monoclinic hafnium(IV) oxide (P2<sub>1</sub>/c, no. 14), interstitial F, total magnetization (μB): 2 for q = +1, 1 for q = 0, metastable minimum for q = 0 by HSE06 (remark: the same atoms are lower as another defect; the host also self-traps holes; from an extrapolated curve; such barriers missed their lab check, and real ones can be far lower) => classical thermal barrier for hole capture from the 1D configuration-coordinate model, starting charge state 0 0.11 eV, Marcus hole-capture barrier, q = 0 0.12 eV
β-Si3N4 (P63/m), vacancy of N next to a vacancy of Si, on the N site with 3 Si neighbours at a mean 1.73 Å, net spin 2 μB at charge +1 and 1 μB at charge 0 by DD-r2SCAN (remark: the carrier changes its orbital on the way; from an extrapolated curve; such barriers missed their lab check, and real ones can be far lower) => classical thermal barrier for hole capture from the 1D configuration-coordinate model, starting charge state 0 0.13 eV
diamond cubic elemental silicon, single vacancy next to substitutional Se, N↑ − N↓ equivalent to 1 μB at q = +1 and 2 μB at q = 0 by HSE06 (remark: the spin is unsure; the carrier changes its orbital on the way; from an extrapolated curve; such barriers missed their lab check, and real ones can be far lower) => classical thermal barrier for hole capture from the 1D configuration-coordinate model, starting charge state 0 0.14 eV
α-quartz SiO2 (P3221), interstitial Li, net spin 0 μB at charge +1 and 1 μB at charge 0 by HSE06 (remark: one charge is never the lowest (negative U); from an extrapolated curve; such barriers missed their lab check, and real ones can be far lower) => electron capture barrier E<sub>b</sub> (classical, CCD, initial charge state q = +1) 0.49 eV, nonradiative electron capture barrier in the Marcus approximation, charge state +1 before capture 0.51 eV, Marcus hole-capture barrier, q = 0 2.00 eV
InGaZnO4 (P2/m), W on In's site next to interstitial H, with its cations ordered, on the In site with 6 O neighbours at a mean 2.19 Å, net spin 1 μB at charge +3 and 2 μB at charge +2 by r2SCAN (remark: the pair isn't bound at some charges; such barriers missed their lab check, and real ones can be far lower) => classical thermal barrier for hole capture from the 1D configuration-coordinate model, starting charge state +2 0.18 eV
hexagonal gallium mononitride, Ir substituting for Ga, N↑ − N↓ equivalent to 0 μB at q = +2 and 1 μB at q = +1 by DD-r2SCAN (remark: from an extrapolated curve; such barriers missed their lab check, and real ones can be far lower) => electron capture barrier E<sub>b</sub> (classical, CCD, initial charge state q = +2) 0.93 eV